compound & system & functional & remark & result \\
\hline
cleavage of one Al–Cl bond of Al(acac)Cl₂* to yield Al(acac)Cl* and Cl* on the Al/Co-terminated (110) surface of CoAl & acac: acetylacetonate & harmonic transition-state theory on RPBE//rev-vdW-DF2 & the saddle has no imaginary mode on a rigid slab; the reactant is unbound in this method, so this means little & log10 of the rate constant of the forward reaction in s⁻¹ at 200 °C 8.6; log10 of the rate constant of the forward reaction in s⁻¹ at 300 °C 9.3; log10 of the rate constant of the forward reaction in s⁻¹ at 400 °C 9.7 \\
surface step MoBr₄* + Si* → MoBr₃* + SiBr* on the (110) face of molybdenum & - & harmonic transition-state theory on optB88-vdW//rev-vdW-DF2 & the same calculation in rev-vdW-DF2 missed its lab check on barriers; the barrier may be far too high, as the path may not begin at the reactant's lowest pose; only an estimate, as no saddle converged; a reactant or product has no intact minimum & log10 of the site-normalized forward rate constant in s⁻¹ at unit coverages, 200 °C -3.9; log10 of the site-normalized forward rate constant in s⁻¹ at unit coverages, 300 °C -1.0; log10 of the site-normalized forward rate constant in s⁻¹ at unit coverages, 400 °C 1.1 \\
the reaction RuOF4* + Si(CH3)3* → RuOF3* + SiF(CH3)3* on Ru(0001) & - & harmonic transition-state theory on r2SCAN+rVV10//rev-vdW-DF2 & the same calculation in rev-vdW-DF2 missed its lab check on barriers; no saddle, as the path falls straight to the products; further bonds break past the saddle & log10 of the site-normalized forward rate constant in s⁻¹ at unit coverages, 200 °C 10.1; log10 of the site-normalized forward rate constant in s⁻¹ at unit coverages, 300 °C 10.6; log10 of the site-normalized forward rate constant in s⁻¹ at unit coverages, 400 °C 11.0; log10 of the site-normalized backward rate constant in s⁻¹ at unit coverages, 300 °C 4.2 \\
the reaction Zn(C2H5)2* + IrF6* → Zn(C2H5)2F* + IrF5* on Ir(111) & - & harmonic transition-state theory on rev-vdW-DF2 & this method missed its lab check on barriers; the path may rise further; only an estimate, as no saddle converged; a reactant or product has no intact minimum & log10 of the site-normalized forward rate constant in s⁻¹ at unit coverages, 200 °C 6.8; log10 of the site-normalized forward rate constant in s⁻¹ at unit coverages, 300 °C 7.8; log10 of the site-normalized forward rate constant in s⁻¹ at unit coverages, 400 °C 8.5 \\
AlHF* ⟶ AlH* + F* at the Al-terminated (110) facet of γ-phase TiAl & - & harmonic transition-state theory on RPBE//rev-vdW-DF2 & - & log10 of the rate constant of the forward reaction in s⁻¹ at 200 °C 8.3; log10 of the rate constant of the forward reaction in s⁻¹ at 300 °C 9.1; log10 of the rate constant of the forward reaction in s⁻¹ at 400 °C 9.7; log10 of the site-normalized backward rate constant in s⁻¹ at unit coverages, 300 °C 11.6 \\
elementary step CH₃N(CH₃)CH₂CHN(CH₃)CH₃* → CH₃N(CH₃)CH₂CN(CH₃)CH₃* + H* at the Al/Ni-terminated (110) surface of NiAl & - & harmonic transition-state theory on optB88-vdW//rev-vdW-DF2 & the same calculation in rev-vdW-DF2 missed its lab check on barriers & log10 of the rate constant of the forward reaction in s⁻¹ at 200 °C 4.2; log10 of the rate constant of the forward reaction in s⁻¹ at 300 °C 5.8; log10 of the rate constant of the forward reaction in s⁻¹ at 400 °C 6.9; log10 of the site-normalized backward rate constant in s⁻¹ at unit coverages, 300 °C 6.9 \\
transfer of an acetylacetonate ligand from Rh(acac)(CO)* to the Rh(111) surface, leaving Rh(CO)* & acac: acetylacetonate & harmonic transition-state theory on rev-vdW-DF2 & this method missed its lab check on barriers & log10 of the rate constant of the forward reaction in s⁻¹ at 200 °C 3.5; log10 of the rate constant of the forward reaction in s⁻¹ at 300 °C 5.4; log10 of the rate constant of the forward reaction in s⁻¹ at 400 °C 6.6; log10 of the site-normalized backward rate constant in s⁻¹ at unit coverages, 300 °C 9.7 \\
reaction cyclo[CCHCHCHCHCH]* → cyclo[CCCHCHCHCH]* + H* on Si-terminated hexagonal MoSi2(10-11) & - & harmonic transition-state theory on rev-vdW-DF2 & this method missed its lab check on barriers & log10 of the rate constant of the forward reaction in s⁻¹ at 200 °C 4.3; log10 of the rate constant of the forward reaction in s⁻¹ at 300 °C 5.7; log10 of the rate constant of the forward reaction in s⁻¹ at 400 °C 6.7; log10 of the site-normalized backward rate constant in s⁻¹ at unit coverages, 300 °C 1.5 \\
cyclo[CH(SiI₃)CHCHCHCH](ads) → Cp(ads) + SiI₃(ads) on the Si-terminated (111) surface of C54-TiSi₂ & - & harmonic transition-state theory on r2SCAN+rVV10//rev-vdW-DF2 & the same calculation in rev-vdW-DF2 missed its lab check on barriers; a lower path, on which other bonds change too, may exist & log10 of the rate constant of the forward reaction in s⁻¹ at 200 °C 2.9; log10 of the rate constant of the forward reaction in s⁻¹ at 300 °C 5.0; log10 of the rate constant of the forward reaction in s⁻¹ at 400 °C 6.5; log10 of the reactive sticking probability at 300 °C -6.6 \\
reaction Ir(acac)* + H* → Ir* + Hacac* on Al/Ir-terminated IrAl(110) & Hacac: acetylacetone (enol), acac: acetylacetonate & harmonic transition-state theory on RPBE//rev-vdW-DF2 & - & log10 of the site-normalized forward rate constant in s⁻¹ at unit coverages, 200 °C -3.4; log10 of the site-normalized forward rate constant in s⁻¹ at unit coverages, 300 °C -0.5; log10 of the site-normalized forward rate constant in s⁻¹ at unit coverages, 400 °C 1.5; log10 of the site-normalized backward rate constant in s⁻¹ at unit coverages, 300 °C 6.3 \\
elementary step Mo(CO)₅* + * → Mo(CO)₄* + CO* on Si-terminated Mo₃Si(110) & - & harmonic transition-state theory on r2SCAN+rVV10//rev-vdW-DF2 & the same calculation in rev-vdW-DF2 missed its lab check on barriers; a bond is so stretched that an adsorbate may be little more than its pieces; the saddle is mainly another motion than the bond's breaking & log10 of the rate constant of the forward reaction in s⁻¹ at 200 °C 10.0; log10 of the rate constant of the forward reaction in s⁻¹ at 300 °C 10.5; log10 of the rate constant of the forward reaction in s⁻¹ at 400 °C 10.9 \\
SiHF₃(ads) → SiF₃(ads) + H(ads) on Ni-terminated δ-Ni₂Si(100) (axes b < a < c) & - & harmonic transition-state theory on r2SCAN+rVV10//rev-vdW-DF2 & the same calculation in rev-vdW-DF2 missed its lab check on barriers; it probably has a faster way to split & log10 of the rate constant of the forward reaction in s⁻¹ at 200 °C 12.1; log10 of the rate constant of the forward reaction in s⁻¹ at 300 °C 12.3; log10 of the rate constant of the forward reaction in s⁻¹ at 400 °C 12.5; log10 of the site-normalized backward rate constant in s⁻¹ at unit coverages, 300 °C 11.9; log10 of the reactive sticking probability at 300 °C 0.0 \\
the reaction Ta((CH3)3CN)(NH2)* → Ta((CH3)3CNH)(NH)* on N-terminated ε-TaN(10-11) & - & harmonic transition-state theory on rev-vdW-DF2 & this method missed its lab check on barriers & log10 of the rate constant of the forward reaction in s⁻¹ at 200 °C -6.7; log10 of the rate constant of the forward reaction in s⁻¹ at 300 °C -3.4; log10 of the rate constant of the forward reaction in s⁻¹ at 400 °C -1.0; log10 of the reverse rate coefficient in s⁻¹ at 300 °C -1.9 \\
the reaction WO(OH)* → WO2* + H* on Si-terminated tetragonal WSi2(112) & - & harmonic transition-state theory on optB88-vdW//rev-vdW-DF2 & the same calculation in rev-vdW-DF2 missed its lab check on barriers & log10 of the rate constant of the forward reaction in s⁻¹ at 200 °C 4.5; log10 of the rate constant of the forward reaction in s⁻¹ at 300 °C 5.9; log10 of the rate constant of the forward reaction in s⁻¹ at 400 °C 6.8 \\
cyclo[C(CH₂CH₃)(SiI)CHCHCHCH]* → EtCp* + SiI* on Ni/Si-terminated NiSi(111) & - & harmonic transition-state theory on r2SCAN+rVV10//rev-vdW-DF2 & the same calculation in rev-vdW-DF2 missed its lab check on barriers & log10 of the rate constant of the forward reaction in s⁻¹ at 200 °C 5.5; log10 of the rate constant of the forward reaction in s⁻¹ at 300 °C 7.0; log10 of the rate constant of the forward reaction in s⁻¹ at 400 °C 8.1; log10 of the site-normalized backward rate constant in s⁻¹ at unit coverages, 300 °C -4.1 \\
elementary step AlH₂(CH₃)* → AlH(CH₃)* + H* at the Al/Sc-terminated (111) surface of Al₃Sc & - & harmonic transition-state theory on rev-vdW-DF2 & this method missed its lab check on barriers & log10 of the rate constant of the forward reaction in s⁻¹ at 200 °C 13.0; log10 of the rate constant of the forward reaction in s⁻¹ at 300 °C 13.0; log10 of the rate constant of the forward reaction in s⁻¹ at 400 °C 13.0; log10 of the site-normalized backward rate constant in s⁻¹ at unit coverages, 300 °C 10.1; log10 of the reactive sticking probability at 300 °C 0.0 \\
the reaction MoO(NH)(OH)* → MoO(H2O)N* on Mo/N-terminated β-Mo2N(001) & - & harmonic transition-state theory on RPBE//rev-vdW-DF2 & - & log10 of the rate constant of the forward reaction in s⁻¹ at 200 °C -0.6; log10 of the rate constant of the forward reaction in s⁻¹ at 300 °C 1.9; log10 of the rate constant of the forward reaction in s⁻¹ at 400 °C 3.6; log10 of the reverse rate coefficient in s⁻¹ at 300 °C 9.6 \\
the reaction RuO* → Ru* + O* on Al-terminated RuAl(100) & - & harmonic transition-state theory on RPBE//rev-vdW-DF2 & the program warned about an electronic state & log10 of the rate constant of the forward reaction in s⁻¹ at 200 °C 7.5; log10 of the rate constant of the forward reaction in s⁻¹ at 300 °C 8.5; log10 of the rate constant of the forward reaction in s⁻¹ at 400 °C 9.2; log10 of the site-normalized backward rate constant in s⁻¹ at unit coverages, 300 °C 3.1 \\
Me-amd* + NH₃* → HMe-amd* + NH₂* on the Cu(111) surface & HMe-amd: N,N'-dimethylacetamidine, Me-amd: N,N'-dimethylacetamidinate & harmonic transition-state theory on RPBE//rev-vdW-DF2 & - & log10 of the site-normalized forward rate constant in s⁻¹ at unit coverages, 200 °C 1.8; log10 of the site-normalized forward rate constant in s⁻¹ at unit coverages, 300 °C 3.4; log10 of the site-normalized forward rate constant in s⁻¹ at unit coverages, 400 °C 4.5; log10 of the site-normalized backward rate constant in s⁻¹ at unit coverages, 300 °C 8.1 \\
reaction Co(CH3CH(CH3)NCHCNCH(CH3)CH3)(iPr-dad)* → Co(iPr-dad)* + CH3CH(CH3)NCHCNCH(CH3)CH3* on Si-terminated CoSi2(111) & iPr-dad: 1,4-diisopropyl-1,4-diazabutadiene & harmonic transition-state theory on rev-vdW-DF2 & this method missed its lab check on barriers; close to its periodic image, so may depend on the cell's size; the barrier may be too low, as DFT didn't follow the whole path; the barrier may be far too high, as the path may not begin at the reactant's lowest pose; DFT didn't follow the whole path & log10 of the rate constant of the forward reaction in s⁻¹ at 200 °C 4.6; log10 of the rate constant of the forward reaction in s⁻¹ at 300 °C 6.0; log10 of the rate constant of the forward reaction in s⁻¹ at 400 °C 7.0 \\